Calculated properties

Crystal & Space group & Theory & Result \\
\hline
Ca2AlAsO6 & Fm-3m & r2SCAN+rVV10 & volume 10.0 Å³/atom \\
tetrarooseveltite (bismuth arsenate) & - & r2SCAN & net moment 0.00 μB/atom \\